Computed values

HSE06 predicts that monoclinic Mg<sub>4</sub>CdBeS<sub>3</sub>Te<sub>3</sub> (Cm, no. 8) has a median optical excitation energy of 6.473 eV.